{"compound": "In2S2Te", "space_group": "I4_1md, No. 109", "method": "HSE12", "calculated largest energy gap near the Fermi level [eV]": 2.774, "calculated E_LUMO − E_HOMO [eV]": 2.774}
{"compound": "2H-SnS2", "system": "neutral S_Sn, 27-atom cell", "method": "HSEsol", "calculated largest energy gap near the Fermi level [eV]": 2.378, "calculated E_LUMO − E_HOMO [eV]": 2.378, "measured": "SnS2 (P-3m1): band gap = 2.28 eV (single crystal, p-type, halogen-free vapor transport, 5% excess sulfur)"}